DFT results

- orthorhombic Sr₂Cu₃O₅(100) surface (Cmmm, orthorhombic), 5.8 Å thick film: HISS (remark: doubtful: it includes the strain energy of another functional's geometry) surface energy 0.90 J/m2
- tetragonal Rb(001) surface (I4/mmm, tetragonal), 5.3 Å thick film: MACE-MPA-0 (machine-learned potential) (remark: doubtful) surface energy 0.03 J/m2
- RbLi2InCl6 (R-3), (11-20) surface, 6.4 Å film: PET-OMAD-S+D3(BJ) (machine-learned potential) surface energy 0.29 J/m2
- Ag2ClBr (Fmm2), (100) surface, 11.2 Å film: PET-MAD-S 1.6 (machine-learned potential) surface energy 0.09 J/m2
- rhombohedral Ga₃AlN₄(112̄0) surface (R3m, rhombohedral), 4.7 Å thick film: SevenNet-l3i5 (machine-learned potential) surface energy 1.83 J/m2
- BaRhGe3 (I4mm), (100) surface, 6.8 Å film: DFT-HSE06 (remark: doubtful: it includes the strain energy of another functional's geometry) surface energy 0.83 J/m2
- Cd2Zn3S5 (C2), (100) surface, 8.8 Å film: PET-MAD-S 1.6 (machine-learned potential) surface energy 0.91 J/m2
- hexagonal TaW₂MoN₄(112̄0) surface (P6̄m2, hexagonal), 5.7 Å thick film: DFT-r2SCAN surface energy 2.48 J/m2
- ScPtAgIn (F-43m), (110) surface, 11.6 Å film: DFT (LDA) (remark: doubtful: it includes the strain energy of another functional's geometry) surface energy 1.37 J/m2
- Cd2SPo (I-42d), (110) surface, 8.9 Å film: MS0 (remark: doubtful: it includes the strain energy of another functional's geometry) surface energy 0.27 J/m2
- La2AgSi (P21/m), (010) surface, 8.8 Å film: DFT-r2SCAN surface energy 0.95 J/m2
- rhombohedral LaPd₂Ga(112̄0) surface (R3̄m, rhombohedral), 13.1 Å thick film: DFT-PBEsol surface energy 1.25 J/m2
- PdSe2 (Pa-3), (001) surface, 12.5 Å film: DFT-r2SCAN surface energy 0.26 J/m2
- orthorhombic CoIn₂(010) surface (Fddd, orthorhombic), 7.0 Å thick film: DFT-r2SCAN (remark: doubtful) surface energy 0.70 J/m2
- cubic Mn₂FeAs(110) surface (F4̄3m, cubic), 4.0 Å thick film: DFT-r2SCAN (remark: doubtful: it includes the strain energy of another functional's geometry) surface energy 0.89 J/m2
- tetragonal Be₄B(100) surface (P4/nmm, tetragonal), 6.7 Å thick film: r²SCAN+D3(BJ) surface energy 2.49 J/m2
- trigonal Li₂SrSe₂(112̄0) surface (P3̄m1, trigonal), 8.6 Å thick film: DFT-PBEsol surface energy 0.59 J/m2
- trigonal MgAu₂AgAl₂(112̄0) surface (P3̄m1, trigonal), 9.0 Å thick film: EAM (force field) surface energy 0.89 J/m2
- hexagonal Fr₃OI(101̄0) surface (P6₃/mmc, hexagonal), 21.1 Å thick film: LDA (VWN) (remark: doubtful: it includes the strain energy of another functional's geometry) surface energy 0.12 J/m2
- tetragonal KInTe₂(100) surface (I4/mcm, tetragonal), 17.1 Å thick film: PBEsol+D3 (remark: doubtful: it includes the strain energy of another functional's geometry) surface energy 0.36 J/m2
- tetragonal Ti₂Al₃(110) surface (P4/m, tetragonal), 17.7 Å thick film: PET-OMat-S (machine-learned potential) surface energy 2.11 J/m2
- trigonal RuNi₃Cu₂(112̄0) surface (P3m1, trigonal), 6.3 Å thick film: DFT-PBEsol surface energy 2.45 J/m2
- hcp Sn(101̄1) surface, 10.2 Å thick film: LDA (VWN) (remark: doubtful: it includes the strain energy of another functional's geometry) surface energy 0.50 J/m2 [experiment: Sn (phase not stated): mean surface energy = 0.685 J/m² (at high temperature, zero creep)]
- orthorhombic K₂PdF₃Br(010) surface (Amm2, orthorhombic), 19.8 Å thick film: SevenNet-l3i5 (machine-learned potential) surface energy 0.31 J/m2